Calculated properties

| Crystal | Space group | Case | Theory | Result |
|---|---|---|---|---|
| Ti$_{6}$ON(11$\bar{2}$3) | P$\bar{3}$1c, #163 | - | DFT (r2SCAN) | workfunction 3.47 eV |
| NaScS$_{2}$ | R$\bar{3}$m, #166 | temperature: 300, grain: 20 | Boltzmann equation in PET-MAD, on a structure that the potential relaxed and DFT didn't | off-diagonal fraction κ$_{OD}$/κ$_{L}$ at 300 K (phonon Boltzmann transport, MLFF) 1.88 %; relative contribution of four-phonon processes to the scattering of heat-carrying modes at 300 K, from the Boltzmann transport equation with a machine-learned potential 13.7 %; thermal-conductivity-weighted median phonon mean free path at 300 K from the BTE with a machine-learning interatomic potential 14.0 nm; a-axis lattice thermal conductivity at 300 K (BTE, machine-learned potential) 8.69 W/(m K); phononic thermal conductivity κ$_{ph}$ parallel to the crystallographic b axis at 300 K from the BTE with a machine learning potential (MLP) 8.69 W/(m K); MLIP-based BTE lattice thermal conductivity along c at 300 K 3.54 W/(m K) |